Calculated properties

When a (110)-oriented Zr4GeN2 surface (Cmcm, orthorhombic) is calculated with DFT-r2SCAN, the electron work function is 2.76 eV.
We ran DFT-r2SCAN on a (010)-oriented RbSrAu3 surface (Cmcm, orthorhombic) and found that its electron work function is 1.48 eV.
When a (121)-oriented La2CuAlO6 surface (P21/c, monoclinic) is calculated with DFT-r2SCAN, the electron work function is 5.87 eV.
We ran DFT-r2SCAN on the (111) surface of NiS (P42/m) (no spin) and found that its electron work function is 5.05 eV.
We ran DFT-r2SCAN on a (10-12)-oriented Sr2Th3Ge3C surface (P63/mcm, hexagonal) and found that its electron work function is 2.98 eV.
We ran DFT-r2SCAN on a (001)-oriented BaLaScOsSiO3 surface (P4/nmm, tetragonal) and found that its electron work function is 0.88 eV.
We ran DFT-r2SCAN on a (01-15)-oriented W7Mo surface (R-3m, rhombohedral) and found that its electron work function is 4.27 eV.
We ran DFT-r2SCAN on a (010)-oriented HfSi2 surface (Cmcm, orthorhombic) and found that its electron work function is 5.24 eV.
When a (100)-oriented Ru2VIn surface (Fm-3m, cubic) is calculated with r²SCAN+rVV10, the electron work function is 3.81 eV.
We ran DFT-PBEsol on a (001)-oriented Li17Mg18Ni4 surface (I4/mmm, tetragonal) (spin-paired calculation) and found that its electron work function is 2.99 eV.
When the (0001) surface of Hf2SbSe6 (P-31m) is calculated with r²SCAN+rVV10, the electron work function is 5.97 eV.
When the (001) surface of MgV10Cu7 (C2/m) is calculated with DFT-r2SCAN, the electron work function is 3.72 eV.